Task: estimate the HSE06 result for AlYBaO4 (space group Imma).
Answer: theoretical E_gap 3.79 eV

Q: What does HSEsol give for rock-salt VN (at a pressure of 4 GPa)?
A: The density of states N(E) averaged over approximately E_F ± 0.2 eV is 0.606 states/eV per atom and the average Fermi velocity is 6.237 10⁵ m/s.

Q: What does PBEsol give for GaPd6Ca2 (space group C2/m) (+2% uniaxial deformation along [100], cell otherwise fixed)?
A: The density of states N(E) averaged over approximately E_F ± 0.2 eV is 0.373 states/eV per atom, the strain energy is 3.549 meV/atom and the uniaxial stress (tension positive) is 3.157 GPa.

Q: What does MS0 give for CuCo9WTa (space group R3m)?
A: The magnetic moment is 0.82 μB/atom.